Calculations on La-site Rh in hexagonal La<sub>2</sub>O<sub>3</sub> (No. 164) with r2SCAN with HSE06 band edges (remark: less sure for a partly filled d or f shell; r2SCAN misplaces the host's 4f levels; a charge may not be stable; the host's gap may be too narrow) yield a (2+/+) level relative to the valence band maximum of 1.48 eV, a (2+/+) level's depth below the conduction band minimum of 3.80 eV, a (+/0) level relative to the valence band maximum of 1.52 eV and a (+/0) level's depth below the conduction band minimum of 3.76 eV.
With HSE, we obtain for interstitial Ga in wurtzite GaN (P63mc) (charge +2, spin 1/2, about C3v symmetry, nucleus: N with 4 Ga at 1.94 to 1.95 Å, 4.91 Å from the atom with the most spin, mean of 3 alike) a principal component of A(¹⁴N) with the smallest absolute value of 3.50 MHz, a nitrogen-14 hyperfine interaction tensor eigenvalue with the middle absolute value of 3.50 MHz, a ¹⁴N hyperfine A-tensor eigenvalue with the largest absolute value of 4.73 MHz and a core-polarization correction to the ¹⁴N Fermi-contact hyperfine coupling of -0.33 MHz.
With r2SCAN+rVV10 with PBEsol's Born charges and ε∞, we obtain for anatase TiO<sub>2</sub>:Sc,Cl (1 Sc replacing Ti, 1 Cl replacing O, 8-formula-unit cell) (lowest arrangement found, stress-free, space group P1, the ideal anatase cell's axes a ≤ b, single domain at 0 K and fixed strain) (remark: this method missed its lab check; functionals give different space groups; seems to include a switch that may be irreversible; the cell is polar, so this may be a frozen ferroelectric's response) a differential permittivity along b averaged over fields from −1 to +1 MV/cm of 108, an induced polarization ΔP<sub>b</sub> at 1 MV/cm (E ∥ b, polarity with the weaker response) of 6.33 μC cm⁻², an energy storage density at 1 MV/cm along b, in the stiffer direction of 2.62 J/cm³, an induced polarisation along the b axis at 1 MV/cm (softer polarity) of 12.69 μC cm⁻² and an energy-storage density W at E = 1 MV/cm (E ∥ b, softer polarity) of 2.76 J/cm³.
Calculations on rock-salt NbC (Fm-3m) with RPBE//rev-vdW-DF2 (remark: not checked against measurements) yield an enthalpy of formation at 298 K (harmonic approximation) of -0.555 eV/atom.
Calculations on the gas-phase reaction Fe(CO)4(CNMe) → Fe(CO)4 + CNMe (CNMe: methyl isocyanide) with PBE0-D3(BJ) (remark: this method missed its lab check; a ground state's spin is unsure) yield a bond dissociation enthalpy, ΔH_298 of 176.6 kJ/mol and a reaction entropy at a temperature of 298 K and a pressure of 1 bar of 168 J/(mol K).
Calculations on the (11-20)-oriented 180° domain wall in AlN with the wurtzite structure (the armchair inversion boundary, at +1% biaxial strain across the polar axis) with LDA on r2SCAN+rVV10 geometries (remark: not checked against measurements) yield a domain wall energy per unit area of 292.7 mJ/m² and a domain-wall motion barrier per unit wall area of 262.5 mJ/m².
With r²SCAN, we obtain for a substitutional vanadium dopant in cubic diamond (C) a minimum V–C interatomic distance in charge state +1 of 1.75 Å and a vanadium displacement from the lattice site in the +1 charge state of 0.53 Å.
Calculations on the AlH(C<sub>2</sub>H<sub>5</sub>)(CH<sub>3</sub>)···Al(C<sub>2</sub>H<sub>5</sub>)<sub>2</sub>(CH<sub>3</sub>) product complex formed by gas-phase ligand exchange between AlH(CH<sub>3</sub>)<sub>2</sub> and Al(C<sub>2</sub>H<sub>5</sub>)<sub>3</sub> (singlet) with PBE0-D3(BJ)//ωB97X-D3(BJ) (remark: not checked against measurements) yield a H − H(separated reactants) at 298 K of -126.9 kJ/mol.